initially bare 4H-SiC(11-20) after adsorption of 0.9 O per nm², surface unit cell of 1.07 nm² / HSE06//r²SCAN+rVV10 (remark: a rebuilt layer, which a real surface needn't reach; r2SCAN+rVV10 missed its lab check on level shifts; this coverage is unstable against its neighbours, or a lower structure was missed) / vacuum-level shift ΔE_vac from the unmodified surface, with the slab-interior potential as reference -0.07 eV